Simulation summary

TbMnO3 in Pnma by PBE0 -> highest phonon at Γ with LO-TO splitting 733 cm⁻¹
orthorhombic GdFeO3 (gadolinium iron oxide) in Pnma, orthorhombic by RPBE -> spin moment of Gd 6.80 μB, spin moment of Fe 3.61 μB